Calculated properties

Li3SmBi2 in P-3m1 was studied in r²SCAN, where its enthalpy of formation equals -0.83 eV atom⁻¹.
Within PBE, TiOBr (titanium oxybromide) in Pmmn is found to have an enthalpy of formation of -2.14 eV atom⁻¹.
CaGeOsO<sub>5</sub> in C2/c was studied in PBEsol, where its enthalpy of formation equals -1.81 eV atom⁻¹.
UScBa<sub>2</sub>O<sub>6</sub> in Fm-3m was studied in PBE, where its enthalpy of formation equals -3.25 eV atom⁻¹.